Simulation summary

PBEsol ΔSCF on r2SCAN+rVV10 geometries gives an Al atom (in a molecule with no bond to the surface; bonded to 3 C) of intact adsorbed Al2Me6 on hydroxyl-covered (0001) face of alpha-Al2O3 bearing 15.3 bridged OH groups per square nanometre (areal coverage of 0.73 per square nanometer) (remark: not checked against measurements; partly dissociated, with a bond stretched by over 18%) a core-level Al 2p3/2 binding-energy shift (relative to Al bonded to 4 C in gaseous Al2Me6) of -2.07 eV.

PBEsol ΔSCF on r2SCAN+rVV10 geometries gives an Al atom (in C4H10Al; bonded to 2 C, and to 2 N of the surface) of reacted AlEt3 (split into C4H10Al (on Al and N) and C2H5 (on Al)) on bare AlN(10-10) (coverage 1.08 per nm²) (remark: not checked against measurements; other products may be lower) a ΔE_B(Al 2p3/2) vs. gas-phase Al(C2H5)3 (Al bonded to 3 C) of -0.52 eV.